{"formula": "InGaS3", "sg": "P-3m1", "case": "(0001) surface", "xc": "band alignment in G0W0 (on r2SCAN's bands)", "quasiparticle ionisation energy (IE) from G_0W_0 [eV]": 6.27, "depth of the G0W0 conduction band minimum below the vacuum level at the most stable surface [eV]": 4.28}